According to HISS, an O vacancy with added F near the interface of Al2O3 on As-terminated In0.5Ga0.5As(001) (2.8 Å into the amorphous Al2O3 from interface 1, the upper As-terminated (001) face of In0.5Ga0.5As against Al2O3) (remark: one site in one model; shallow levels aren't counted) has a stable charge across the gap of In0.5Ga0.5As of 1 e.